{"formula": "ordered In₀.₂₅Al₀.₇₅P", "sg": "P4̄3m, no. 215", "case": "Ni on the Al site, ordered phase of the alloy", "xc": "HSE06", "distance from the Ni atom to its nearest neighbour, P (charge 0) [Å]": 2.30, "displacement of the Ni atom from the lattice site (charge 0) [Å]": 0.01, "distance from the Ni atom to its nearest neighbour, P (charge -1) [Å]": 2.34, "displacement of the Ni atom from the lattice site (charge -1) [Å]": 0.12, "distance from the Ni atom to its nearest neighbour, P (charge -2) [Å]": 2.33, "displacement of the Ni atom from the lattice site (charge -2) [Å]": 0.01}